Computed values

| Compound | Symmetry | Case | Method | Result |
|---|---|---|---|---|
| ordered In0.5Al0.5P0.5As0.5 | #25 | Ga_Al (site 1 of 3), substituted fraction x = 1/6 | PBEsol | unit-cell parameter a 4.073 angstrom; b 4.084 angstrom; lattice constant c 17.32 angstrom; ⟨d_NN⟩ (dopant site, 4-fold coordination) 2.405 angstrom; volume change per atom -0.047 % |
| ordered In0.5Ga0.5S0.75Se0.25 | #6 | Pb_In (next to 1 Ga, 2 S and 1 Se), substituted fraction x = 1/8 | PBE | unit-cell parameter a 4.849 angstrom; b 3.895 angstrom; lattice constant c 10.47 angstrom; ⟨d_NN⟩ (dopant site, 4-fold coordination) 2.787 angstrom; volume change per atom -0.549 % |
| Ni1 Te2 Zr6 | #189 | Hf_Zr (14-fold site), 8.33% Hf substitution | LDA | unit-cell parameter a 7.583 angstrom; lattice constant c 3.636 angstrom; ⟨d_NN⟩ (dopant site, 2-fold coordination) 2.539 angstrom; volume change per atom -0.319 % |
| Cu1 P2 Y1 Zn1 | #156 | Sr_Y, substituted fraction x = 1/6 | PBEsol | unit-cell parameter a 3.929 angstrom; lattice constant c 6.524 angstrom; ⟨d_NN⟩ (dopant site, 12-fold coordination) 3.099 angstrom; volume change per atom 1.516 % |